Computed values

With RPBE on rescaled r2SCAN geometries, we obtain for H trapped at a vacancy of N in Nb4N3 in I4/mmm (the lowest of the inequivalent N sites, H next to 6 Nb) (remark: not checked against measurements; a site further from the vacancy may bind it more) a binding energy E_b between the vacancy and the H interstitial (zero-point vibrations omitted, positive if binding is favourable) of -0.12 eV and a trapping energy of interstitial hydrogen at the vacancy (positive if trapping is favourable, including r2SCAN zero-point energy) of -0.15 eV.
With RPBE on rescaled r2SCAN geometries, we obtain for one H atom captured by the Si monovacancy in hexagonal Ti5Si3 in P6_3/mcm, hexagonal (H next to 3 Ti) (remark: not checked against measurements) a binding energy E_b between the vacancy and the H interstitial (zero-point vibrations omitted, positive if binding is favourable) of 0.39 eV and a trapping energy of interstitial hydrogen at the vacancy (positive if trapping is favourable, including r2SCAN zero-point energy) of 0.33 eV.
Calculations on one H atom captured by the Si monovacancy in tetragonal MoSi2 in I4/mmm, tetragonal (H next to 1 Mo and 4 Si) with RPBE on rescaled r2SCAN geometries (remark: not checked against measurements) yield a binding energy E_b between the vacancy and the H interstitial (zero-point vibrations omitted, positive if binding is favourable) of 1.46 eV and a trapping energy of interstitial hydrogen at the vacancy (positive if trapping is favourable, including r2SCAN zero-point energy) of 1.53 eV.